a-BaO/4H-SiC insulator-semiconductor interface by r²SCAN with hybrid band edges (remark: a learned potential made the glass) -> hole barrier 0.663 eV
amorphous Al0.7La0.3O1.5 on 4H-SiC by r²SCAN with hybrid band edges (remark: a learned potential made the glass) -> hole barrier 2.316 eV
a-Nb0.8Ti0.2O2.06N0.23/4H-SiC insulator-semiconductor interface by r²SCAN with hybrid band edges (remark: a learned potential made the glass) -> hole barrier 1.671 eV
interface between InNb and a-HfO2 by r²SCAN with HSE06 band edges (remark: a learned potential made the glass; doubtful) -> hole barrier 3.991 eV
a-AlScO3/4H-SiC insulator-semiconductor interface by r²SCAN with hybrid band edges (remark: a learned potential made the glass) -> hole barrier 2.313 eV
interface between crystalline TiC and a-ZrO2 by r²SCAN with HSE06 band edges (remark: a learned potential made the glass; doubtful) -> hole barrier 3.127 eV
interface between CaNb and a-SiO2 by r²SCAN with HSE06 band edges (remark: a learned potential made the glass; doubtful) -> hole barrier 6.251 eV
interface between crystalline Mo3HfC4 and a-Al2O3 by r²SCAN with HSE06 band edges (remark: a learned potential made the glass; doubtful) -> hole barrier 4.172 eV
AuSc on amorphous HfSiO4 by r²SCAN with HSE06 band edges (remark: a learned potential made the glass; doubtful) -> hole barrier 5.016 eV
Ca3Sb on amorphous ZrO2 by r²SCAN with HSE06 band edges (remark: a learned potential made the glass; doubtful) -> hole barrier 4.335 eV
largely disordered W3Ba on amorphous Al2O3 with 7 O/nm² between them by r²SCAN with HSE06 band edges (remark: a learned potential made the glass; doubtful) -> hole barrier 5.26 eV
interface between AuSi and a-Al2O3 by r²SCAN with HSE06 band edges (remark: a learned potential made the glass; doubtful) -> hole barrier 4.002 eV